First-principles data

[DFT-r2SCAN] SiC in P6₃mc, single Shockley stacking fault (1SSF) (4,2) on the (0001) plane, 6H, Zhdanov sequence towards the Si face, 3% out-of-plane compression, work done against this fixed stress included (remark: not checked against measurements): planar fault energy = 2.5 mJ/m²
[PBEsol on r2SCAN geometries] AlSb in F-43m, coherent twin boundary on (111), a rotation twin, under 2% compressive biaxial strain in the plane (remark: not checked against measurements): planar fault energy = 4.2 mJ/m²
[r2SCAN with an RPA correction] BN in F-43m, intrinsic stacking fault on (111): planar fault energy = 214 mJ/m²
[LDA on r2SCAN geometries] InN in P6₃mc, (101̄0) IDB*, free-electron density of 2×10²⁰ /cm³ (remark: not checked against measurements): planar fault energy = 228 mJ/m²
[DFT-r2SCAN] BAs in F-43m, antiphase boundary on (110), after sliding sideways from the ideal structure, under 2% tensile biaxial strain in the plane (remark: not checked against measurements): planar fault energy = 274 mJ/m²
[DFT-r2SCAN] CdS in P6₃mc, (101̄0) IDB*, 3% out-of-plane tensile strain, with work against the resulting constant stress counted in the energy (remark: not checked against measurements): planar fault energy = 79.8 mJ/m²
[PBEsol on r2SCAN geometries] TiAl in P4/mmm, coherent twin boundary on (111), under 2% tensile biaxial strain in the plane (remark: not checked against measurements): planar fault energy = 56.6 mJ/m²
[PBEsol on r2SCAN geometries] ZnS in P6₃mc, (112̄0) IDB*, after shear displacement parallel to the boundary plane, starting from the ideal structure (remark: not checked against measurements): planar fault energy = 184 mJ/m²